Computed values

When Ca3Fe2Si3O12 (Ia-3d) is measured, the C44 is 85 GPa (andradite, garnet, single crystal, 298 K, 96 mol% andradite). We ran vdW-DF3-opt2 on andradite garnet Ca3Fe2Si3O12 and found that its C33 is 263 GPa, its C44 is 75.7 GPa and its C66 is 75.7 GPa.
Measurements on SrMoO4 (I41/a) find a static permittivity of 9.49 (ceramic, microwave frequency). We ran r2SCAN0 on scheelite-type SrMoO4 (I41/a) and found that its static dielectric constant κ is 8.9.
Experimentally, MgS (Fm-3m) has a formation enthalpy of -346 kJ/mol (298.15 K). When MgS (F-43m) is calculated with BLYP, the heat of formation is -1.64 eV per atom.
When CeIn3 (Pm-3m) is calculated with SCAN (remark: in its own antiferromagnetic order), the magnetic moment per atom is 0.00 μB per atom.